{"formula": "CaCo2P2", "sg": "I4/mmm", "case": "(100) surface, 5.7 Å film", "xc": "PBEsol", "WF [eV]": 4.1}
{"formula": "tetragonal Ni₂YSiP(100) slab", "sg": "I4mm", "case": "t_film = 3.9 Å", "xc": "PBEsol", "WF [eV]": 4.1}
{"formula": "Hf2WIrO8", "sg": "Cmm2", "case": "(010) surface, 10.2 Å film", "xc": "PBEsol", "WF [eV]": 4.6}
{"formula": "cubic CuFeHf₂(110) slab", "sg": "Fm3̄m", "case": "t_film = 8.9 Å", "xc": "r²SCAN", "WF [eV]": 4.1}